{"formula": "hexagonal Pt2Si3 (platinum silicide)", "sg": "P63/mmc", "xc": "r²SCAN-L", "average DOS within approximately ±0.2 eV of the Fermi level [states/eV per atom]": 0.300}
{"formula": "cubic intermetallic VMnFeGa", "sg": "F-43m", "case": "+3.6% uniaxial strain parallel to [111]", "xc": "rVV10", "average DOS within approximately ±0.2 eV of the Fermi level [states/eV per atom]": 0.715, "Fermi velocity averaged over the Fermi surface [10⁵ m/s]": 1.808, "spin polarisation of the electronic states near the Fermi level [%]": -86.13, "largest atomic spin magnetic moment [μB]": 0.887, "MCA energy (positive for easy-axis anisotropy) [meV per atom]": 0.007, "MCA energy density (+ easy axis, − easy plane) [MJ/m³]": 0.088}
{"formula": "monoclinic Sc2ZrTaN4 (scandium zirconium tantalum nitride)", "sg": "P2/m", "case": "uniaxial ε_[001] = +2.25%, ε_⊥ = 0", "xc": "PBEsol", "average DOS within approximately ±0.2 eV of the Fermi level [states/eV per atom]": 0.275, "total energy per atom referenced to zero strain [meV per atom]": 7.740, "uniaxial stress (+ tensile, − compressive) [GPa]": 10.00}
{"formula": "monoclinic intermetallic Ta5W2", "sg": "C2/m", "xc": "HSE06", "average DOS within approximately ±0.2 eV of the Fermi level [states/eV per atom]": 0.702}
{"formula": "monoclinic CoNiAuAgSn4", "sg": "Cm", "xc": "HSE06", "average DOS within approximately ±0.2 eV of the Fermi level [states/eV per atom]": 0.373}
{"formula": "tetragonal Ga2GeTe4", "sg": "I-4m2", "xc": "r²SCAN", "average DOS within approximately ±0.2 eV of the Fermi level [states/eV per atom]": 0.560}
{"formula": "orthorhombic intermetallic LaIrPb2", "sg": "Cmcm", "xc": "BEEF-vdW", "average DOS within approximately ±0.2 eV of the Fermi level [states/eV per atom]": 0.588}
{"formula": "tetragonal intermetallic PbGa2", "sg": "I4/mmm", "xc": "LDA", "average DOS within approximately ±0.2 eV of the Fermi level [states/eV per atom]": 0.472}
{"formula": "rhombohedral La2GaNiO6 (lanthanum gallium nickel oxide)", "sg": "R-3", "xc": "PBEsol", "average DOS within approximately ±0.2 eV of the Fermi level [states/eV per atom]": 0.204, "spin polarisation of the electronic states near the Fermi level [%]": 89.75, "largest atomic spin magnetic moment [μB]": 0.745}
{"formula": "cubic Sr2NiReO6 (strontium nickel rhenium oxide)", "sg": "Fm-3m", "xc": "PBEsol", "average DOS within approximately ±0.2 eV of the Fermi level [states/eV per atom]": 0.591, "spin polarisation of the electronic states near the Fermi level [%]": 52.61, "largest atomic spin magnetic moment [μB]": 1.547}
{"formula": "TaNbW4Mo2", "sg": "P-4m2", "xc": "AM05", "average DOS within approximately ±0.2 eV of the Fermi level [states/eV per atom]": 0.408}
{"formula": "tetragonal intermetallic Ti2Ag", "sg": "I4/mmm", "xc": "mBEEF", "average DOS within approximately ±0.2 eV of the Fermi level [states/eV per atom]": 0.530, "Fermi velocity averaged over the Fermi surface [10⁵ m/s]": 3.895}
{"formula": "tetragonal intermetallic MoMn2Al5", "sg": "I4/mmm", "case": "-1.5% uniaxial strain parallel to [100]", "xc": "HSE06", "average DOS within approximately ±0.2 eV of the Fermi level [states/eV per atom]": 0.299, "spin polarisation of the electronic states near the Fermi level [%]": -17.41, "largest atomic spin magnetic moment [μB]": 3.644}
{"formula": "rhombohedral intermetallic Pd2Fe3Ni2", "sg": "R3m", "xc": "r²SCAN+rVV10", "average DOS within approximately ±0.2 eV of the Fermi level [states/eV per atom]": 0.877, "spin polarisation of the electronic states near the Fermi level [%]": -67.81, "largest atomic spin magnetic moment [μB]": 3.126}
{"formula": "hexagonal intermetallic VNi7", "sg": "P-6m2", "case": "fixed HfNi7 cell", "xc": "rVV10", "remark": "doubtful: the average over energy may be far from the value at the Fermi level itself, and can even change the other way", "average DOS within approximately ±0.2 eV of the Fermi level [states/eV per atom]": 1.692}
{"formula": "orthorhombic Hf2TaVSi4 (hafnium tantalum vanadium silicide)", "sg": "Pmm2", "xc": "r²SCAN", "average DOS within approximately ±0.2 eV of the Fermi level [states/eV per atom]": 0.466}
{"formula": "orthorhombic TiNbSi4 (titanium niobium silicide)", "sg": "F222", "case": "-3.6% uniaxial strain parallel to [010]", "xc": "PBEsol", "average DOS within approximately ±0.2 eV of the Fermi level [states/eV per atom]": 0.259, "total energy per atom referenced to zero strain [meV per atom]": 21.19, "uniaxial stress (+ tensile, − compressive) [GPa]": -13.72}
{"formula": "TaWMoS6", "sg": "Cm", "case": "-1% biaxial strain in the (001) plane", "xc": "r²SCAN+D3(BJ)", "average DOS within approximately ±0.2 eV of the Fermi level [states/eV per atom]": 0.291, "total energy per atom referenced to zero strain [meV per atom]": 1.945, "avg. in-plane stress (+ = tension) [GPa]": -1.569}
{"formula": "orthorhombic Sr4GaSi3 (strontium gallium silicide)", "sg": "Pmm2", "xc": "LDA", "average DOS within approximately ±0.2 eV of the Fermi level [states/eV per atom]": 0.368}
{"formula": "La4In2O", "sg": "I4/mmm", "xc": "LDA", "average DOS within approximately ±0.2 eV of the Fermi level [states/eV per atom]": 0.891}
{"formula": "rhombohedral intermetallic Co3Ni", "sg": "R-3m", "case": "under biaxial strain of -1.5% in the (0001) plane", "xc": "OFR2", "average DOS within approximately ±0.2 eV of the Fermi level [states/eV per atom]": 0.971, "Fermi velocity averaged over the Fermi surface [10⁵ m/s]": 3.334, "spin polarisation of the electronic states near the Fermi level [%]": -70.38, "largest atomic spin magnetic moment [μB]": 1.688}
{"formula": "tetragonal NpRh2Ge2 (neptunium rhodium germanide)", "sg": "I4/mmm", "xc": "r²SCAN", "average DOS within approximately ±0.2 eV of the Fermi level [states/eV per atom]": 0.570, "spin polarisation of the electronic states near the Fermi level [%]": 26.12, "largest atomic spin magnetic moment [μB]": 3.898}
{"formula": "rhombohedral intermetallic Zr2Ta3Cr", "sg": "R-3m", "case": "uniaxial ε_[1-100] = +2.4%, ε_⊥ = 0", "xc": "r²SCAN", "average DOS within approximately ±0.2 eV of the Fermi level [states/eV per atom]": 1.389, "total energy per atom referenced to zero strain [meV per atom]": 7.625, "uniaxial stress (+ tensile, − compressive) [GPa]": 5.396}
{"formula": "tetragonal intermetallic Mg2Sc2Cu", "sg": "I4/mmm", "xc": "sX-LDA", "average DOS within approximately ±0.2 eV of the Fermi level [states/eV per atom]": 0.527}
{"formula": "rhombohedral intermetallic Sr2PdAl", "sg": "R3m", "xc": "PBEsol", "average DOS within approximately ±0.2 eV of the Fermi level [states/eV per atom]": 0.803, "Fermi velocity averaged over the Fermi surface [10⁵ m/s]": 4.110, "G_Hill [GPa]": 6.41, "isotropic Young's modulus in the Voigt–Reuss–Hill (VRH) scheme [GPa]": 17.68, "C11 [GPa]": 45.39, "C12 [GPa]": 33.67}
{"formula": "trigonal intermetallic PdAuSn2", "sg": "P-3m1", "case": "2 GPa", "xc": "r²SCAN", "average DOS within approximately ±0.2 eV of the Fermi level [states/eV per atom]": 0.318, "Fermi velocity averaged over the Fermi surface [10⁵ m/s]": 10.31, "G_Hill [GPa]": 29.59, "isotropic Young's modulus in the Voigt–Reuss–Hill (VRH) scheme [GPa]": 81.68, "C11 [GPa]": 137.9, "C12 [GPa]": 108.1}
{"formula": "tetragonal Ti2VPtN (titanium vanadium platinum nitride)", "sg": "P4/mmm", "case": "under biaxial strain of -1% in the (110) plane", "xc": "SCAN", "average DOS within approximately ±0.2 eV of the Fermi level [states/eV per atom]": 0.530}
{"formula": "Hf4Ti2SiGe3", "sg": "Amm2", "case": "-2.4% uniaxial strain along [100]", "xc": "SOGGA", "average DOS within approximately ±0.2 eV of the Fermi level [states/eV per atom]": 0.814, "total energy per atom referenced to zero strain [meV per atom]": 4.926, "uniaxial stress (+ tensile, − compressive) [GPa]": -3.805}
{"formula": "hexagonal InP (indium phosphide)", "sg": "P63/mmc", "xc": "SCAN+rVV10", "average DOS within approximately ±0.2 eV of the Fermi level [states/eV per atom]": 0.314, "Fermi velocity averaged over the Fermi surface [10⁵ m/s]": 6.482}
{"formula": "PdAuSb2", "sg": "P-3m1", "case": "at 4 GPa", "xc": "LDA", "average DOS within approximately ±0.2 eV of the Fermi level [states/eV per atom]": 0.415, "Fermi velocity averaged over the Fermi surface [10⁵ m/s]": 7.588}
{"formula": "rhombohedral intermetallic Mg4RhNi2Ag", "sg": "R-3m", "xc": "PBEsol", "average DOS within approximately ±0.2 eV of the Fermi level [states/eV per atom]": 0.520}
{"formula": "tetragonal Ti2FeIrCo2Al2", "sg": "P-4m2", "xc": "PBEsol", "average DOS within approximately ±0.2 eV of the Fermi level [states/eV per atom]": 0.496, "spin polarisation of the electronic states near the Fermi level [%]": 60.26, "G_Hill [GPa]": 88.19, "isotropic Young's modulus in the Voigt–Reuss–Hill (VRH) scheme [GPa]": 232.5, "C11 [GPa]": 354.4, "C12 [GPa]": 93.09}